Computed values

* MgPt3Ga3 [R3m], (11-20) slab: r2SCAN work function 4.51 eV
* Li5Mg2Ag5 [C2/m], (110) surface: r2SCAN work function 3.02 eV
* CaAg2Si2 [I4/mmm], (101) slab: r2SCAN work function 2.81 eV
* Mn3Al2B2 [Cmmm], (061) slab: r2SCAN work function 4.59 eV
* ErCu2In [Fm-3m], (110) slab: r2SCAN work function 3.72 eV
* Sr3Cu4Ge4 [Immm], (114) slab: r2SCAN work function 3.46 eV
* Hf3O [R-3c], (11-20) surface: r2SCAN work function 3.76 eV
* YPtIn4 [Cmcm], (112) slab: r2SCAN work function 4.12 eV
* InTe [Fm-3m], (100) surface: r2SCAN+rVV10 work function 4.45 eV
* Ag2AsSe3 [Imm2], (100) slab: r2SCAN work function 5.46 eV
* PaPb3 [Pm-3m], (211) slab: r2SCAN work function 3.80 eV
* Hf5N2 [C2/c], (100) slab: r2SCAN work function 3.11 eV